Computed values

crystal	case	functional	remark	result
non-crystalline In–Ga–Zn oxide with [In]:[Ga]:[Zn] = 4:1:1	Zn atom (bonded to 4 O; 3.10 Å from the defect) at an O vacancy holding one H (charge -1; as H on metal; the missing O was bonded to 1 In and 2 Ga; nearest metals Ga at 1.6 Å, In at 1.7 Å, Ga at 2.1 Å, In at 3.5 Å and In at 3.6 Å)	r2SCAN	not checked against measurements; a learned potential made the glass; it may ionize in a larger cell; metals trap two of the electrons, and in HSE06 such forms are almost never as stable as charge +1; without the cell's charged background, about 0.2 eV higher per unit of positive charge; with the core hole its sign may differ	Zn 1s BE shift (initial state only) vs. mean Zn BE of the defect-free film 0.33 eV; initial-state ΔBE(Zn 1s) vs. the same atom without the defect -0.07 eV
an N dangling bond (backed by three Ga) with added H near the interface of Si3N4 on the polar faces of GaN	1.0 Å into the GaN from interface 2, the N face, (000-1), of GaN against Si3N4	r2SCAN	one site in one model; a lower structure may be missing; not checked against measurements	H binding energy at fixed charge state q = 0 (free-atom reference, positive = bound) 4.62 eV; E_bind(H) (relative to the isolated atom, ε_F at the VBM of GaN, positive if exothermic) 4.62 eV; H binding energy E_b (free-atom reference, positive if bound, E_F at GaN midgap) 4.35 eV; BE w.r.t. free H atom (positive = bound, E_F at GaN CB edge) 3.17 eV
N vacancy near the SiO2/polar-GaN interfaces	0.7 Å into the GaN from interface 2, the N face, (000-1), of GaN against SiO2, total charge +1, reaction: among the atoms of the N vacancy + H2, a step that breaks Ga-H and Si-H and forms Ga-H and Si-H	HSE06	one path at one site in one model; a more direct path may be much lower; not checked against measurements	barrier for the forward reaction 0.94 eV
bare, unpassivated (-111) surface of the monoclinic polymorph of ZrO2	surface Zr atom (bonded to 6 O, and to Cl of the adsorbate; 1.3 Å below the adsorbate-free surface's top heavy atom; one of 2 alike) beside intact adsorbed BCl3, adsorption density 0.75 nm⁻²	r2SCAN ΔSCF on r2SCAN+rVV10 geometries	its lab check passed, but had no case like this; its calibration, in a metal, may not carry over; less sure for a transition metal in a compound	Zr 3d5/2 core-level binding energy (CLBE, from the surface's pre-adsorption vacuum level, aligned to one measured peak) 186.80 eV
a-InGaO (In:Ga = 2:1)	In atom (bonded to 6 O; 2.82 Å from the defect) at interstitial H (charge -1; as a hydroxyl; nearest metals Ga at 2.6 Å, In at 2.7 Å, In at 2.7 Å, In at 2.8 Å and Ga at 3.0 Å)	r2SCAN	such values missed their lab check, which had only other elements; a learned potential made the glass; it may ionize in a larger cell; metals trap two of the electrons, and in HSE06 such forms are almost never as stable as charge +1	nuclear quadrupole interaction constant C_Q(¹¹⁵In) 140 MHz; asymmetry parameter of the nuclear quadrupole interaction 0.27
a-GaZnO (Ga:Zn = 5:1)	Zn atom (bonded to 5 O; to 4 O without the defect; 2.55 Å from the defect) at interstitial H (charge +1; as a hydroxyl; nearest metals Ga at 2.4 Å, Zn at 2.5 Å, Zn at 2.5 Å, Ga at 2.6 Å and Ga at 2.8 Å)	LAK on r2SCAN geometries	such values missed their lab check; a learned potential made the glass	⁶⁷Zn C_Q -25.8 MHz
hydroxylated α-Al2O3(0001) slab carrying 15.3 bridging OH groups per square nanometer of surface	O atom (bonded to C and Ta; accepting 2 H bonds from O; one of 5 alike) of intact adsorbed Ta(OEt)5, adsorption density 0.73 nm⁻²	r2SCAN ΔSCF on r2SCAN+rVV10 geometries	its lab check passed, but had no case like this	O 1s core-level binding energy (CLBE, from the surface's pre-adsorption vacuum level, aligned to one measured peak) 535.70 eV; XPS chemical shift of O 1s from the substrate component 1.46 eV; O 1s XPS shift due to initial-state effects, measured from the substrate's own peak 1.66 eV; O 1s final-state shift vs. the substrate line -0.20 eV
one Au adatom on the Cu(111) surface biaxially compressed by 1.5%	-	r2SCAN+rVV10	this method missed its lab check on metal adatoms	adsorption energy relative to the free atom (negative = bound) -3.414 eV